Computed values

formula; case; method; remark; result
methylated amorphous SiO2 (a model of SiOCH), with 2.8 Si-CH3 and 1.4 OH per nm²; reaction OH* + phenol → OPh* + H2O, 1.45 nm² cell; r2SCAN+rVV10; "one patch of a glass that a learned potential made; the slab may have a lower form"; "H–O separation at the saddle point for the bond that forms 1.36 angstrom; Si–O separation at the saddle point for the bond that forms 1.84 angstrom; O–H separation at the saddle point for the bond that breaks 1.10 angstrom; Si–O separation at the saddle point for the bond that breaks 1.84 angstrom; lower limit of the transition-state imaginary frequency 570 cm-1"
OH-covered wurtzite CoO(0001) (5.7 bridging OH/nm²) as a model for the native oxide on Co; "reaction C5H7O2* + H* → Hacac at a full inhibitor layer of acetylacetone (enol) (bound by Hacac + OH* → C5H7O2* + H2O; 2.8 per nm²), cell footprint 1.40 nm²"; r2SCAN+rVV10; -; "H–O separation at the saddle point for the bond that forms 0.99 angstrom; O–H separation at the saddle point for the bond that breaks 2.15 angstrom; O-Co interatomic distance at the TS geometry (min. of 3 bonds broken in the reaction) 1.98 angstrom; longest of the 3 scissile O–Co bond lengths in the TS geometry 4.17 angstrom; lower limit of the transition-state imaginary frequency 106 cm-1; ZPE correction to the barrier 0.01 eV"